Simulation summary

* full-Heusler Ru₂VGe: PBEsol maximum magnetic moment on an individual atom 0.85 Bohr magnetons, volume magnetization μ_0M 0.00 T, unsigned degree of spin polarisation at E_F 0.00 %, magnetic energy difference ΔE = E_other − E_FM (lowest-energy other order) -6 meV per magnetic atom